{"compound": "WI2Cl2", "space_group": "No. 12", "method": "r2SCAN+U+rVV10", "V/N [Å^3/atom]": 30.5}
{"compound": "double perovskite cesium silver antimony chloride", "method": "PBE", "total magnetic moment per atom [μ_B/atom]": 0.00}
{"compound": "NiIr", "space_group": "No. 141", "method": "PBE", "formation energy from the elements [eV per atom]": -0.04}
{"compound": "Cs2Pt3Se4", "space_group": "No. 69", "method": "r2SCAN", "formation energy from the elements [eV per atom]": -0.84}